Computed values

formula	symmetry	method	wavelength (dip in reflectance) [nm]	reflectance (dip in reflectance) [%]
AgMnHf2	P4/mmm	DFT-r2SCAN	610	47
RuMoV6	Amm2	DFT-r2SCAN	430	56
GaNi3LaB	P6/mmm	DFT-r2SCAN	650	45
IrSrSi	P213	DFT-r2SCAN	530	48
Ga2V5C3	R-3m	DFT-r2SCAN	580	48
GaZn3Y	I4mm	DFT-r2SCAN	390	47
Sn2Ti6Sb	P-62m	DFT-r2SCAN	590	43
La8Ir3	R-3	DFT-r2SCAN	480	39